non-crystalline Si–N–H (54 at.% Si, 25 at.% N and 21 at.% H, 2.555 g/cc) | r²SCAN+rVV10 (remark: a learned potential made the glass) | Born effective charge averaged over H atoms: -0.50 e | Born effective charge averaged over N atoms: -3.05 e | Born effective charge averaged over Si atoms: 1.61 e
non-crystalline B$_{0.51}$Mg$_{0.26}$Si$_{0.13}$Ca$_{0.1}$O$_{1.385}$ | r²SCAN+rVV10 (remark: a learned potential made the glass) | gravimetric density: 2.532 g cm⁻³ | E: 69.672 GPa | mean cation coordination number: 4.055 | average distance between bonded atoms: 1.783 Å | energy of formation: -2.804 eV per atom
non-crystalline Si$_{0.18}$As$_{0.19}$Te$_{0.18}$Se$_{0.45}$ | r²SCAN+rVV10 (remark: a learned potential made the glass) | specific mass: 4.10 g cm⁻³
non-crystalline Ge$_{0.39}$Ba$_{0.37}$Si$_{0.24}$O$_{1.63}$ | r²SCAN+rVV10 (remark: a learned potential made the glass) | specific mass: 4.40 g cm⁻³
amorphous Si72Ba28 oxynitride with 40% N | r²SCAN+rVV10 (remark: a learned potential made the glass) | specific mass: 3.72 g cm⁻³
amorphous Fe73B16Cr6Si5 | r2SCAN meta-GGA (remark: a learned potential made the glass) | specific mass: 7.15 g cm⁻³
amorphous Hf46Zr36Al18 oxynitride with 13% N | r²SCAN+rVV10 (remark: a learned potential made the glass) | specific mass: 7.18 g cm⁻³
non-crystalline SiMgO$_{x}$N$_{y}$ (Si:Mg = 73:27, O:N = 31:69) | r²SCAN+rVV10 (remark: a learned potential made the glass) | minimum thermal conductivity at 300 K (Cahill-Pohl model): 1.5 W/m-K | glass-limit thermal conductivity from Cahill's formula for T ≫ Θ$_{D}$: 2.1 W/m-K | longitudinal speed of sound: 8.70 km s⁻¹ | transverse sound velocity: 5.00 km s⁻¹